Computed values

[r²SCAN+rVV10] Bi8PtGe7Se20 (Cm): D_calc = 7.08 g cm⁻³, decomposition energy ΔE_d (compound minus competing phases) = 106 meV/atom, cohesive energy = 3.31 eV/atom
[DFT (r2SCAN)] Li3Sr2Ge5 (Ibam): D_calc = 4.49 g cm⁻³, decomposition energy ΔE_d (compound minus competing phases) = 95 meV/atom, cohesive energy = 3.22 eV/atom, N(E_F) = 0.16 per eV per atom
[r²SCAN+rVV10] Y5InTe4 (I4/m): D_calc = 6.07 g cm⁻³, decomposition energy ΔE_d (compound minus competing phases) = -4 meV/atom, cohesive energy = 4.85 eV/atom, N(E_F) = 0.37 per eV per atom
[r²SCAN+rVV10] Y2Zr3Si4 (P41212): D_calc = 5.19 g cm⁻³, decomposition energy ΔE_d (compound minus competing phases) = -25 meV/atom, cohesive energy = 6.06 eV/atom, N(E_F) = 0.64 per eV per atom
[DFT (r2SCAN)] CaNi4O6 (Cmcm): D_calc = 5.76 g cm⁻³, decomposition energy ΔE_d (compound minus competing phases) = 44 meV/atom, cohesive energy = 4.92 eV/atom, N(E_F) = 0.27 per eV per atom
[DFT (r2SCAN)] MnSiO3 (C2/c): D_calc = 3.76 g cm⁻³, decomposition energy ΔE_d (compound minus competing phases) = -3 meV/atom, cohesive energy = 5.88 eV/atom [lab value: MnSiO3 (P-1): density 3.58 g/cm³]
[r²SCAN+rVV10] Bi2O2Te (I4/mmm): D_calc = 9.54 g cm⁻³, decomposition energy ΔE_d (compound minus competing phases) = -30 meV/atom, cohesive energy = 3.64 eV/atom
[DFT (r2SCAN)] V47WN24 (Cm): D_calc = 6.48 g cm⁻³, decomposition energy ΔE_d (compound minus competing phases) = 11 meV/atom, cohesive energy = 5.83 eV/atom, N(E_F) = 0.53 per eV per atom
[DFT (r2SCAN)] TmRuZn (Imma): D_calc = 10.76 g cm⁻³, decomposition energy ΔE_d (compound minus competing phases) = -6 meV/atom, N(E_F) = 0.60 per eV per atom
[DFT (r2SCAN)] Pd5Pt3 (R-3m): D_calc = 15.41 g cm⁻³, decomposition energy ΔE_d (compound minus competing phases) = -2 meV/atom, cohesive energy = 4.73 eV/atom, N(E_F) = 1.69 per eV per atom
[DFT (r2SCAN)] LaCu5Sn (P63/mmc): D_calc = 8.49 g cm⁻³, decomposition energy ΔE_d (compound minus competing phases) = 35 meV/atom, cohesive energy = 4.06 eV/atom, N(E_F) = 0.38 per eV per atom
[DFT (r2SCAN)] Ta2ZnC (P63/mmc): D_calc = 12.82 g cm⁻³, decomposition energy ΔE_d (compound minus competing phases) = 79 meV/atom, cohesive energy = 6.70 eV/atom, N(E_F) = 0.23 per eV per atom
[r²SCAN+rVV10] ReO2F3 (Cmce): D_calc = 5.07 g cm⁻³, decomposition energy ΔE_d (compound minus competing phases) = 18 meV/atom, cohesive energy = 4.87 eV/atom
[DFT (r2SCAN)] Ba3NbO6 (P1): D_calc = 5.70 g cm⁻³, decomposition energy ΔE_d (compound minus competing phases) = 93 meV/atom, cohesive energy = 5.82 eV/atom
[r²SCAN+rVV10] rock-salt CaS (Fm-3m): D_calc = 2.62 g cm⁻³, decomposition energy ΔE_d (compound minus competing phases) = -400 meV/atom, cohesive energy = 5.13 eV/atom [lab value: density 2.59 g/cm³ (oldhamite, calculated from X-ray cell), cohesive energy 4.85 eV per atom (rock-salt)]
[DFT (r2SCAN)] pyrochlore-type La2Zr2O7: D_calc = 6.01 g cm⁻³, decomposition energy ΔE_d (compound minus competing phases) = -56 meV/atom, cohesive energy = 7.35 eV/atom [lab value: density 6.05 g/cm³ (pyrochlore, ceramic, theoretical X-ray density, XRD lattice constant)]
[r²SCAN+rVV10] cubic Li3Sb, spin polarization neglected: D_calc = 3.41 g cm⁻³, cohesive energy = 2.64 eV/atom [lab value: Li3Sb (β, BiF3 type, Fm-3m): density 3.34 g/cm³ (X-ray density)]
[DFT (r2SCAN)] FeTi2O5 (Cmcm): D_calc = 4.20 g cm⁻³, decomposition energy ΔE_d (compound minus competing phases) = 17 meV/atom, cohesive energy = 6.37 eV/atom
[DFT (r2SCAN)] KSbS2 (C2/c): D_calc = 3.13 g cm⁻³, decomposition energy ΔE_d (compound minus competing phases) = -30 meV/atom, cohesive energy = 3.18 eV/atom [lab value: density 3.26 g/cm³ (monoclinic, X-ray density)]
[DFT (r2SCAN)] Zr2Zn2Al (Fdd2): D_calc = 6.29 g cm⁻³, decomposition energy ΔE_d (compound minus competing phases) = 50 meV/atom, cohesive energy = 3.98 eV/atom, N(E_F) = 0.73 per eV per atom
[r²SCAN+rVV10] Rb2Pd2Hg (R-3m): D_calc = 5.01 g cm⁻³, decomposition energy ΔE_d (compound minus competing phases) = 9 meV/atom, cohesive energy = 2.40 eV/atom, N(E_F) = 0.42 per eV per atom
[r²SCAN+rVV10] Gd6WO12 (R-3): D_calc = 8.27 g cm⁻³, decomposition energy ΔE_d (compound minus competing phases) = -29 meV/atom, cohesive energy = 7.16 eV/atom
[DFT (r2SCAN)] SrCuGe3 (I4mm): D_calc = 6.15 g cm⁻³, decomposition energy ΔE_d (compound minus competing phases) = 42 meV/atom, cohesive energy = 3.80 eV/atom, N(E_F) = 0.20 per eV per atom
[r²SCAN+rVV10] Hg(C5H3N6)2·2H2O (P21/c): D_calc = 2.46 g cm⁻³, decomposition energy ΔE_d (compound minus competing phases) = 298 meV/atom, cohesive energy = 4.70 eV/atom